crystal  symmetry  method  result
C13H15FN2O2  #15  r²SCAN+rVV10 shifted to the HSE06 gap  n (λ = 589 nm, E at 26° to c) 1.53; refractive index n along [010] at λ = 589 nm 2.15; 589 nm refractive index along an indicatrix axis inclined at 45° to a 2.24
La2CaTe4  #122  r²SCAN+rVV10 shifted to the HSE06 gap  RI at 589 nm (polarization ⊥ c) 3.73; nc(589 nm) 3.77
TlTcCl4  P-1  r²SCAN+rVV10 shifted to the HSE06 gap  index of refraction at 589 nm approximately perpendicular to the bc-plane 2.25; n (λ = 589 nm, E at 18° to c) 2.49; n(589 nm) at 44° from the b axis 2.53
silver antimony sulfide (AgSbS2)  #11  r²SCAN+rVV10 shifted to the HSE06 gap  n (λ = 589 nm, E at 25° to c) 3.47; 589 nm refractive index along an indicatrix axis inclined at 33° to a 4.27; refractive index n along [010] at λ = 589 nm 4.40